compound, space group, case, theory, remark, result
Pt6Si4Zr, P-6m2, -, BEEF-vdW, "doubtful: the average over energy may be far from the value at the Fermi level itself, and can even change the other way", "near-Fermi-level density of states (DOS, window half-width ≈ 0.4 eV) 0.369 states/eV per atom"
BaEu4Li, P4/mmm, -, r²SCAN, -, frequency of the lowest Γ-point optical mode (negative values denote imaginary frequencies) 27.23 1/cm
Ti4PtS5Se5, P3m1, -, rVV10, -, average volume per atom 21.1 Å³ per atom
As3Cu2PY2Zn2, Cm, -1% biaxial strain in the (001) plane, PET-OMAD-S (machine-learned potential), -, average volume per atom 18.3 Å³ per atom
Cu2InSScSe3, P1, -, r²SCAN-L, doubtful: it includes the strain energy of another functional's geometry, enthalpy of formation -0.82 eV per atom
CuHf2Ru, Fm-3m, "+1.6% uniaxial strain along [110], other dimensions held", HSE06, -, "near-Fermi-level density of states (DOS, window half-width ≈ 0.2 eV) 0.512 states/eV per atom; ⟨v_F⟩ 3.992 10⁵ m/s; strain energy 3.464 meV/atom; uniaxial tensile stress (negative in compression) 3.916 GPa"
NbTa2Mo3, Amm2, -, WC, -, "near-Fermi-level density of states (DOS, window half-width ≈ 0.2 eV) 0.657 states/eV per atom"
HfN3NbZr, P3m1, -2.25% biaxial strain in the (0001) plane, optPBE-vdW, -, average volume per atom 11.4 Å³ per atom